calcium cobalt arsenide (CaCo2As2) (space group I4/mmm) by LDA -> total magnetic moment per atom 0.24 μB per atom
murashkoite (FeP), (1 0 0) slab, 7.6 Å film by PBEsol (remark: not the ground state) -> total magnetic moment per atom 0.45 μB per atom
intermetallic Fe2PtPd (space group Pmmm), (1 1 0) slab, 4.3 Å film by WC -> total magnetic moment per atom 1.75 μB per atom
ferrite (Fe), (0 0 1) slab, 8.5 Å film by r2SCAN -> total magnetic moment per atom 2.84 μB per atom